## Al(CH3)ClI adsorbed on Al-terminated D023-ZrAl3(110)
rev-vdW-DF2 results
remark: this method missed its lab check on binding energies; some starts fell apart, so it may be short-lived
adsorption free energy in the harmonic approximation at 200 °C and 10 Pa: -0.66 eV
adsorption free energy in the harmonic approximation at 300 °C and 10 Pa: -0.39 eV
adsorption free energy in the harmonic approximation at 400 °C and 10 Pa: -0.12 eV

## Al(CH3)2Cp adsorbed on Al-terminated Ni2Al3(10-11)
r2SCAN+rVV10//rev-vdW-DF2 results
remark: the same calculation in rev-vdW-DF2 missed its lab check on binding energies; an adsorbate's ring lies on the surface, and has nearly left its metal
adsorption free energy in the harmonic approximation at 200 °C and 10 Pa: -0.40 eV
adsorption free energy in the harmonic approximation at 300 °C and 10 Pa: -0.07 eV
adsorption free energy in the harmonic approximation at 400 °C and 10 Pa: 0.26 eV

## CH3NCH2 adsorbed on the Al-terminated NiAl(100) surface
RPBE//rev-vdW-DF2 results
remark: the same calculation in rev-vdW-DF2 missed its lab check on binding energies
adsorption free energy in the harmonic approximation at 200 °C and 10 Pa: -0.47 eV
adsorption free energy in the harmonic approximation at 300 °C and 10 Pa: -0.19 eV
adsorption free energy in the harmonic approximation at 400 °C and 10 Pa: 0.09 eV

## cyclo-CH2CH2CH2CH2CHCH/RuAl(110) (Al/Ru termination)
r2SCAN+rVV10//rev-vdW-DF2 results
remark: the same calculation in rev-vdW-DF2 missed its lab check on binding energies; the slab's lower magnetic state isn't used
adsorption free energy in the harmonic approximation at 200 °C and 10 Pa: -0.16 eV
adsorption free energy in the harmonic approximation at 300 °C and 10 Pa: 0.10 eV
adsorption free energy in the harmonic approximation at 400 °C and 10 Pa: 0.35 eV

## Al(C2H5)2I adsorbed on Al/Cu-terminated θ-CuAl2(101)
optB88-vdW//rev-vdW-DF2 results
remark: the same calculation in rev-vdW-DF2 missed its lab check on binding energies; a bond is so stretched that an adsorbate may be little more than its pieces
adsorption free energy in the harmonic approximation at 200 °C and 10 Pa: -0.45 eV
adsorption free energy in the harmonic approximation at 300 °C and 10 Pa: -0.19 eV
adsorption free energy in the harmonic approximation at 400 °C and 10 Pa: 0.06 eV

## SiCl3OC(CH3)(CHC(CH3)(O)) adsorbed on Ni/Si-terminated NiSi(010) (axes b < a < c)
optB88-vdW//rev-vdW-DF2 results
remark: the same calculation in rev-vdW-DF2 missed its lab check on binding energies; a lower, chelated state may have been missed
adsorption free energy in the harmonic approximation at 200 °C and 10 Pa: -0.92 eV
adsorption free energy in the harmonic approximation at 300 °C and 10 Pa: -0.59 eV
adsorption free energy in the harmonic approximation at 400 °C and 10 Pa: -0.26 eV

## adsorbed CH3C(CH2)NH2 on the Al/Cu-terminated (001) facet of the η2 phase of CuAl (lattice parameters a > c > b)
optB88-vdW//rev-vdW-DF2 results
remark: the same calculation in rev-vdW-DF2 missed its lab check on binding energies
adsorption free energy in the harmonic approximation at 200 °C and 10 Pa: -0.67 eV
adsorption free energy in the harmonic approximation at 300 °C and 10 Pa: -0.37 eV
adsorption free energy in the harmonic approximation at 400 °C and 10 Pa: -0.07 eV

## CH2CCHCCH on the (100) surface of iridium
rev-vdW-DF2 results
remark: this method missed its lab check on binding energies
adsorption free energy in the harmonic approximation at 200 °C and 10 Pa: -4.21 eV
adsorption free energy in the harmonic approximation at 300 °C and 10 Pa: -3.87 eV
adsorption free energy in the harmonic approximation at 400 °C and 10 Pa: -3.54 eV